Computed values

Task: estimate the GGA-PBEsol result for the (0001) surface of Mn3Sn (P63/mmc) (4.2 Å film).
Answer: near-Fermi-level density of states (DOS, window half-width ≈ 0.2 eV) 1.354 states/eV per atom, spin polarization near the Fermi level 11.12 % and largest on-site spin moment 2.739 μB